1. Σ43 (556)[1-10] symmetric tilt grain boundary in bcc Mo: DFT (r2SCAN) shortest Mo-Mo distance 2.42 Å